VSCl (space group C2/m) / PBEsol / mean density of states in a window of roughly ±0.2 eV centred on E<sub>F</sub>: 0.554 states/eV per atom / spin polarization around the Fermi energy: -27.47 % / maximum local spin moment: 0.506 μB
BaGa<sub>5</sub> (space group No. 191) / LDA / mean density of states in a window of roughly ±0.2 eV centred on E<sub>F</sub>: 0.464 states/eV per atom
BaNi (space group No. 194) / revTPSS / mean density of states in a window of roughly ±0.2 eV centred on E<sub>F</sub>: 0.823 states/eV per atom
ScPt2In (space group P4/mmm) / r2SCAN / mean density of states in a window of roughly ±0.2 eV centred on E<sub>F</sub>: 0.406 states/eV per atom / mean Fermi speed: 6.058 10⁵ m/s / Voigt–Reuss–Hill shear modulus: 49.61 GPa / Young's modulus (Voigt–Reuss–Hill average): 134.5 GPa / elastic stiffness c11: 191.6 GPa / elastic stiffness c12: 150.2 GPa
Mo2IrNi (space group Pmm2) / OFR2 / mean density of states in a window of roughly ±0.2 eV centred on E<sub>F</sub>: 0.747 states/eV per atom / mean Fermi speed: 3.979 10⁵ m/s
Zr5TaIr2 (space group P-4m2), on the lattice of Ti5TaIr2 / r2SCAN / mean density of states in a window of roughly ±0.2 eV centred on E<sub>F</sub>: 0.832 states/eV per atom
Ba<sub>2</sub>Zn<sub>4</sub>Al<sub>2</sub>SiGe (space group No. 38), -1.5% uniaxial strain along [001] / r2SCAN+SOC / mean density of states in a window of roughly ±0.2 eV centred on E<sub>F</sub>: 0.365 states/eV per atom / strain energy: 0.974 meV per atom / uniaxial stress σ (positive in tension): -1.060 GPa
TiGe (space group No. 123) / WC / mean density of states in a window of roughly ±0.2 eV centred on E<sub>F</sub>: 0.814 states/eV per atom
MoPd<sub>4</sub> (space group No. 87), +3% biaxial strain in the (001) plane / PBEsol / mean density of states in a window of roughly ±0.2 eV centred on E<sub>F</sub>: 0.787 states/eV per atom / strain energy: 18.63 meV per atom / ⟨σ<sub>∥</sub>⟩ (tension positive): 6.380 GPa
Y3Au2Ga (space group P4/mmm) / r2SCAN+D3(BJ) / mean density of states in a window of roughly ±0.2 eV centred on E<sub>F</sub>: 0.514 states/eV per atom
BaSrCuZn (space group No. 160), on the lattice of BaSrPtZn / HSE12+SOC / mean density of states in a window of roughly ±0.2 eV centred on E<sub>F</sub>: 0.647 states/eV per atom
L12 ScRh<sub>3</sub> / r2SCAN+SOC / mean density of states in a window of roughly ±0.2 eV centred on E<sub>F</sub>: 0.831 states/eV per atom / mean Fermi speed: 4.217 10⁵ m/s
Ti3ZrC2As2 (space group P3m1) / HSEsol+SOC / mean density of states in a window of roughly ±0.2 eV centred on E<sub>F</sub>: 0.531 states/eV per atom
AgTi4 (space group I4/mmm), on the lattice of AgAl4 / vdW-DF3-opt1 / mean density of states in a window of roughly ±0.2 eV centred on E<sub>F</sub>: 1.271 states/eV per atom
CdPdAu<sub>6</sub> (space group No. 139) / r2SCAN / mean density of states in a window of roughly ±0.2 eV centred on E<sub>F</sub>: 0.322 states/eV per atom
Mo<sub>2</sub>CGe (space group No. 160) / PBEsol / mean density of states in a window of roughly ±0.2 eV centred on E<sub>F</sub>: 0.570 states/eV per atom / mean Fermi speed: 4.583 10⁵ m/s / Voigt–Reuss–Hill shear modulus: 81.60 GPa / Young's modulus (Voigt–Reuss–Hill average): 218.3 GPa / elastic stiffness c11: 322.5 GPa / elastic stiffness c12: 156.9 GPa